DFT results

Formula & System & Theory & Remark & Result \\
\hline
amorphous Ga-Zn oxide (Ga:Zn = 1:5) & Ga atom (bonded to 4 O; 3.57 Å from the defect) at an O vacancy holding one H (charge +1; as H on metal; the missing O was bonded to 1 Ga and 3 Zn; nearest metals Ga at 1.8 Å, Zn at 2.1 Å, Zn at 2.6 Å, Zn at 2.8 Å and Ga at 3.2 Å) & HSE06 on r²SCAN geometries & such values missed their lab check; a learned potential made the glass; the sign means little, as η is near 1 & C_Q(⁷¹Ga) 13.1 MHz \\
amorphous indium gallium oxide with an atomic In:Ga ratio of 1:2 & Ga atom (bonded to 5 O; 3.36 Å from the defect) at an O vacancy holding one H (charge +1; as H on metal; the missing O was bonded to 1 In and 3 Ga; nearest metals Ga at 1.9 Å, Ga at 1.9 Å, Ga at 2.2 Å, In at 2.3 Å and Ga at 3.4 Å) & r2SCAN & such values missed their lab check; a learned potential made the glass & C_Q(⁷¹Ga) 14.6 MHz; asymmetry parameter of the nuclear quadrupole interaction 0.68 \\
amorphous In-Ga oxide (In:Ga = 1:5) & Ga atom (neighbours O at 1.85, 1.93, 1.95 and 2.05 Å; H at 1.65 Å; nearest metal Ga at 2.85 Å; 1.65 Å from the defect) at an O vacancy with two H 4.0 and 5.8 Å away (charge +2; as one H on metal and a hydroxyl; the missing O was bonded to 3 Ga; the metals nearest to the vacant site are Ga at 2.1 Å, Ga at 2.2 Å, Ga at 2.6 Å, Ga at 2.8 Å and Ga at 3.0 Å) & LAK on r²SCAN geometries & such values missed their lab check; a learned potential made the glass; includes a lasting rearrangement of the glass & C_Q(⁷¹Ga) -16.0 MHz; asymmetry parameter of the nuclear quadrupole interaction 0.79 \\
melt-quenched amorphous InGaZnO$_{4}$ (quench rate 3 K/ps) & Ga atom (bonded to 4 O; 3.92 Å from the defect) at interstitial H (charge -1; as a hydroxyl; nearest metals Zn at 2.5 Å, In at 2.5 Å, Zn at 2.5 Å, In at 2.6 Å and Zn at 2.6 Å) & LAK on r²SCAN geometries & such values missed their lab check; a learned potential made the glass; it may ionize in a larger cell; metals trap two of the electrons, and in HSE06 such forms are almost never as stable as charge +1; includes a lasting rearrangement of the glass & C_Q(⁷¹Ga) 13.2 MHz \\
amorphous gallium zinc oxide with an atomic Ga:Zn ratio of 1:1 & Ga atom (bonded to 4 O; 2.06 Å from the defect) at an O vacancy (charge 0; the missing O was bonded to 3 Ga; nearest metals Ga at 1.5 Å, Ga at 1.9 Å, Ga at 2.1 Å, Zn at 3.2 Å and Zn at 3.6 Å) & LAK on r²SCAN geometries & such values missed their lab check; a learned potential made the glass; includes a lasting rearrangement of the glass & C_Q(⁷¹Ga) -13.8 MHz \\
amorphous 3:1:1 indium-gallium-zinc oxide & Ga atom (bonded to 4 O; to 5 O without the defect; 2.44 Å from the defect) at an O vacancy (charge 0; the missing O was bonded to 1 In and 2 Ga; nearest metals In at 1.5 Å, Ga at 1.6 Å, Ga at 2.4 Å, Zn at 2.7 Å and In at 3.4 Å) & r2SCAN & such values missed their lab check; a learned potential made the glass & C_Q(⁷¹Ga) -10.3 MHz; asymmetry parameter of the nuclear quadrupole interaction 0.41 \\
amorphous Ga$_{2}$O$_{3}$ & Ga atom (bonded to 5 O; 3.37 Å from the defect) at interstitial H (charge -1; as a hydroxyl; nearest metals Ga at 2.4 Å, Ga at 2.5 Å, Ga at 2.8 Å, Ga at 3.0 Å and Ga at 3.0 Å) & HSE06 on r²SCAN geometries & such values missed their lab check; a learned potential made the glass; metals trap two of the electrons; includes a lasting rearrangement of the glass; the sign means little, as η is near 1 & C_Q(⁷¹Ga) -19.6 MHz \\
amorphous gallium zinc oxide with an atomic Ga:Zn ratio of 2:1 & Ga atom (bonded to 4 O at 1.80 to 1.85 Å), defect-free quenched configuration #3 & r2SCAN & such values missed their lab check; a learned potential made the glass & C_Q(⁷¹Ga) 10.7 MHz; asymmetry parameter of the nuclear quadrupole interaction 0.14 \\
amorphous In-Ga-Zn oxide (In:Ga:Zn = 3:2:1) & Ga atom (bonded to 5 O; 3.01 Å from the defect) at interstitial H (charge -1; as a hydroxyl; nearest metals In at 2.6 Å, Zn at 2.6 Å, In at 2.7 Å, Ga at 2.8 Å and Ga at 3.0 Å) & LAK on r²SCAN geometries & such values missed their lab check; a learned potential made the glass; it may ionize in a larger cell; metals trap two of the electrons, and in HSE06 such forms are almost never as stable as charge +1 & C_Q(⁷¹Ga) -25.8 MHz \\
amorphous 1:4:1 indium-gallium-zinc oxide & Ga atom (bonded to 4 O; 2.78 Å from the defect) at an O vacancy holding two H (charge 0; as two H on metals; the missing O was bonded to 1 In, 1 Ga and 1 Zn; nearest metals Zn at 2.1 Å, Ga at 2.2 Å, In at 2.6 Å, Ga at 2.8 Å and Zn at 3.1 Å) & LAK on r²SCAN geometries & such values missed their lab check; a learned potential made the glass; the sign means little, as η is near 1 & C_Q(⁷¹Ga) 12.9 MHz \\
amorphous gallium zinc oxide with an atomic Ga:Zn ratio of 5:1 & Ga atom (bonded to 5 O; to 4 O without the defect; 2.45 Å from the defect) at interstitial H (charge -1; as a hydroxyl; nearest metals Ga at 2.4 Å, Ga at 2.5 Å, Ga at 2.5 Å, Ga at 2.7 Å and Ga at 2.9 Å) & HSE06 on r²SCAN geometries & such values missed their lab check; a learned potential made the glass; metals trap two of the electrons; includes a lasting rearrangement of the glass & C_Q(⁷¹Ga) 13.8 MHz \\
amorphous 2:3:1 indium-gallium-zinc oxide & Ga atom (bonded to 5 O at 1.89 to 2.01 Å), defect-free quenched configuration #6 & r2SCAN & such values missed their lab check; a learned potential made the glass & C_Q(⁷¹Ga) -5.9 MHz; asymmetry parameter of the nuclear quadrupole interaction 0.67 \\
amorphous gallium zinc oxide with an atomic Ga:Zn ratio of 1:2 & Ga atom (neighbours O at 1.83, 1.84, 1.87 and 1.89 Å; nearest metal Zn at 3.08 Å; 1.97 Å from the defect) at an O vacancy (charge +2; the missing O was bonded to 1 Ga and 2 Zn; nearest metals Zn at 2.0 Å, Ga at 2.0 Å, Zn at 2.2 Å, Ga at 3.2 Å and Zn at 3.2 Å) & HSE06 on r²SCAN geometries & such values missed their lab check; a learned potential made the glass; includes a lasting rearrangement of the glass & C_Q(⁷¹Ga) -14.0 MHz; asymmetry parameter of the nuclear quadrupole interaction 0.79 \\
amorphous 1:1:2 indium-gallium-zinc oxide & Ga atom (bonded to 4 O; 3.77 Å from the defect) at an O vacancy with one H 2.2 Å away (charge -1; as H on metal; the missing O was bonded to 2 Ga and 1 Zn; the metals nearest to the vacant site are Ga at 1.6 Å, Zn at 1.7 Å, Ga at 2.7 Å, Zn at 3.1 Å and Zn at 3.2 Å) & LAK on r²SCAN geometries & such values missed their lab check; a learned potential made the glass; metals trap two of the electrons, and in HSE06 such forms are almost never as stable as charge +1; includes a lasting rearrangement of the glass & C_Q(⁷¹Ga) 29.5 MHz \\
amorphous In-Ga-Zn oxide (In:Ga:Zn = 1:2:1) & Ga atom (bonded to 4 O at 1.82 to 1.90 Å) (the lower in coupling of 2 such), defect-free, quenched sample 6 & r2SCAN & such values missed their lab check; a learned potential made the glass & C_Q(⁷¹Ga) 13.7 MHz; asymmetry parameter of the nuclear quadrupole interaction 0.18 \\
amorphous In-Ga oxide (In:Ga = 2:1) & Ga atom (bonded to 4 O; 3.99 Å from the defect) at an O vacancy (charge 0; the missing O was bonded to 1 In and 2 Ga; nearest metals Ga at 1.5 Å, In at 2.1 Å, Ga at 2.1 Å, In at 3.0 Å and In at 3.5 Å) & HSE06 on r²SCAN geometries & such values missed their lab check; a learned potential made the glass & C_Q(⁷¹Ga) 23.8 MHz \\
amorphous 1:3:6 indium-gallium-zinc oxide & Ga atom (bonded to 4 O; 2.88 Å from the defect) at interstitial H (charge +1; as a hydroxyl; nearest metals Zn at 2.3 Å, Zn at 2.4 Å, Ga at 2.5 Å, Zn at 2.6 Å and Ga at 2.7 Å) & LAK on r²SCAN geometries & such values missed their lab check; a learned potential made the glass & C_Q(⁷¹Ga) 10.9 MHz \\
amorphous 1:1:4 indium-gallium-zinc oxide & Ga atom (bonded to 4 O; 2.95 Å from the defect) at an O vacancy (charge +2; the missing O was bonded to 1 Ga and 3 Zn; nearest metals Ga at 1.8 Å, Zn at 2.0 Å, Zn at 2.3 Å, Zn at 2.5 Å and Ga at 2.9 Å) & LAK on r²SCAN geometries & such values missed their lab check; a learned potential made the glass & C_Q(⁷¹Ga) 22.7 MHz \\
amorphous indium gallium oxide with an atomic In:Ga ratio of 3:1 & Ga atom (bonded to 4 O; 3.47 Å from the defect) at interstitial H (charge +1; as a hydroxyl; nearest metals In at 2.5 Å, In at 2.7 Å, In at 2.9 Å, In at 3.2 Å and In at 3.3 Å) & r2SCAN & such values missed their lab check; a learned potential made the glass & C_Q(⁷¹Ga) -9.8 MHz; asymmetry parameter of the nuclear quadrupole interaction 0.48 \\
amorphous 2:1:2 indium-gallium-zinc oxide & Ga atom (bonded to 4 O at 1.80 to 1.89 Å), defect-free quenched configuration #7 & HSE06 on r²SCAN geometries & such values missed their lab check; a learned potential made the glass & C_Q(⁷¹Ga) 15.9 MHz \\